When trigonal Mg₆Pt₂Ag(101̄1) surface (P3̄m1) (3.6 Å film) is calculated with GGA-PBEsol, the work function φ is 3.21 eV.
When ScS (P63/mmc) is calculated with GGA-PBEsol, the density of states within about 0.4 eV of the Fermi energy is 0.596 states/eV per atom.
We ran rev-vdW-DF2 on MoRh8 (I4/mmm) and found that its calculated band-gap energy is 0.00 eV.
We ran BEEF-vdW on orthorhombic Sr₅CaAs₄P₂ (Amm2) (remark: doubtful: the gap is so narrow that the bands may be inverted) and found that its electron band mass is 0.22 m0.
We ran r²SCAN on orthorhombic Y₂Rh₂In(010) surface (Immm) (5.8 Å film) and found that its mean nearest-neighbour distance is 2.630 Å, its vertical distance between the film's topmost and bottommost nuclei is 4.580 Å and its shortest interatomic contact is 2.481 Å.
When monoclinic GaI₂(100) surface (C2) (12.4 Å film) is calculated with HSE, the calculated direct gap E_g,dir is 3.435 eV.
We ran HSE on a neutral Pd vacancy in tetragonal LaPdGa₅ (P4/mmm) (28-atom cell, from the pure elements) (remark: doubtful: it includes the strain energy of another functional's geometry) and found that its E_f is 2.92 eV.
We ran LDA on S substituting for Cl in K2MgCl2I2 (I4/mmm) (1 in 10) (remark: doubtful: it includes the strain energy of another functional's geometry) and found that its substitution energy is 2.99 eV.
When Ni substituting for Cu in Hf2CuAs4 (P-4m2) (1 in 4) is calculated with r2SCAN+rVV10 (remark: doubtful: it includes the strain energy of another functional's geometry), the substitution energy is -0.46 eV.
We ran r²SCAN on tetragonal Ta₄V₄FeCo₃ (P422) and found that its density is 11.49 g/cc, its mean nearest-neighbour distance is 2.453 Å, its lattice constant a is 5.878 Å, its cell length c is 9.704 Å, its mean separation ⟨d⟩ between cobalt and its 10 closest neighbors is 2.503 Å and its mean separation ⟨d⟩ between iron and its 10 closest neighbors is 2.498 Å.
When an Ag-on-Fe substitution in CsCl-type FeSi (12.5% Ag) is calculated with HISS, the spin polarization P close to the Fermi level is -25.84 %, the net μ_spin per cell is 11.43 μ_B and the largest atomic spin magnetic moment is 2.084 μ_B.
We ran SevenNet-0 (machine-learned potential) on orthorhombic Fe₃Al₂B₂ (Cmmm) and found that its formation energy per atom is -0.47 eV atom⁻¹.
When monoclinic Sc₆Te₃SeS₂ (C2/m) is calculated with GGA-PBEsol, the Debye temperature derived from elastic moduli is 356.0 K.
When orthorhombic NiMoO₄(110) surface (Cmcm) (4.7 Å film) is calculated with HSE, the calculated band-gap energy is 3.30 eV. Measurements on bulk NiMoO4 (C2/m) find an optical gap of 2.81 eV (powder, UV-Vis diffuse reflectance).
When a neutral Nb vacancy in TaNbW6 (P4/mmm) (32-atom cell, from the pure elements) is calculated with MACE-MPA-0 (machine-learned potential), the E_f is 4.15 eV.
We ran r2SCAN+rVV10 on tetragonal La₄Cu₂O(100) surface (I4/mmm) (7.4 Å film) and found that its work function φ is 2.73 eV.